Calculated properties

When the Al vacancy in aluminium arsenide (in the q = -3 charge state) is calculated with r²SCAN (remark: a lower structure may have been missed; this charge state may not be the stable one), the arsenic–vacancy separation for the 4 closest arsenic atoms is 2.25 Å.